DFT results

| Formula | Symmetry | System | Method | Remark | Result |
|---|---|---|---|---|---|
| WRb2O4 | C2/m, monoclinic | +1.5% biaxial strain in the (001) plane | GGA-PBEsol | - | energy relative to the unstrained cell 1.229 meV/atom; mean in-plane stress, positive in tension 0.798 GPa |
| AuCu2AsSe3S | Cm | -3% uniaxial strain along [001] | PET-OMAD-S (machine-learned potential) | - | energy relative to the unstrained cell 1.647 meV/atom; uniaxial stress, positive in tension -0.801 GPa |
| natisite-type TiLi2SiO5 | - | +1.5% biaxial strain in the (001) plane | rigid-ion Morse (force field) | doubtful: it relaxed to a cell whose proportions differ from the given one's by over 8% | energy relative to the unstrained cell 3.197 meV/atom; mean in-plane stress, positive in tension 3.491 GPa |
| ordered Si0.5Ge0.25Sn0.25 | Pmm2, orthorhombic | -1.6% biaxial strain in the (001) plane | SevenNet-l3i5 (machine-learned potential) | - | energy relative to the unstrained cell 4.387 meV/atom; mean in-plane stress, positive in tension -1.803 GPa |
| ReMoS4 | - | freestanding sheet, +1.6% biaxial strain in its plane | GGA-PBE | - | energy relative to the unstrained cell 4.079 meV/atom; mean in-plane stress, positive in tension 1.115 N/m |
| SnSiGe2 | Cm | +2% biaxial strain in the (001) plane, other dimensions held | r²SCAN | - | energy relative to the unstrained cell 9.355 meV/atom; mean in-plane stress, positive in tension 3.037 GPa |
| Nb2ZrHfO8 | P-4m2, tetragonal | -2% biaxial strain in the (001) plane | PET-MAD-S 1.6 (machine-learned potential) | - | energy relative to the unstrained cell 15.78 meV/atom; mean in-plane stress, positive in tension -12.00 GPa |
| TiSi3O8 | P3m1 | +2.4% uniaxial strain along [1-100] | rigid-ion Morse (force field) | - | energy relative to the unstrained cell 3.910 meV/atom; uniaxial stress, positive in tension 2.872 GPa |